a polar o-phase (Pca21) HfO2 (111) film with 5 layers of metal ions and vacuum on both sides (polar axis c, with 1 × (O²⁻ added on the positive face and O²⁻ taken off on the negative face) per 45 Å² cell) was studied in LDA on r2SCAN+rVV10 geometries (remark: not checked against measurements), where its ΔE_bulk of the parent phase relative to the m-phase (P21/c) equals 48.6 meV per cation and its vacuum-level shift on going from the negatively to the positively polarised face equals 0.78 eV.
an antipolar o-Hf0.5Zr0.5O2 (201) film (Pbca, freestanding, 3 cation layers thick) (clean slab, Hf and Zr on alternating planes, indexed to a 10.0 × 5.2 × 5.1 Å bulk cell) was studied in LDA on r2SCAN+rVV10 geometries (remark: not checked against measurements), where its ΔE_bulk of the parent phase relative to the m-phase (P21/c) equals 26.8 meV per cation.
Within LDA on r2SCAN+rVV10 geometries, a polar o-phase (Pca21) ZrO2 (100) film with 3 layers of metal ions and vacuum on both sides (bulk polarization along c, pristine surfaces) (remark: not checked against measurements) is found to have a ΔE_bulk of the parent phase relative to the m-phase (P21/c) of 40.1 meV per cation.